First-principles data

Q: What does HSE06 give for K4InIBr4 (I4/m) (remark: doubtful: it includes the strain energy of another functional's geometry)?
A: The mixing energy relative to K$_{4}$InBr$_{5}$ and K$_{4}$InI$_{5}$ in the I4/m structure is 2.400 meV/atom.